Calculations on CdHgS2 (space group P3m1) (uniaxial strain ε = +1% along [0001]) with PET-MAD-S 1.6 (machine-learned potential) yield a volume of 25.9 Å^3/atom.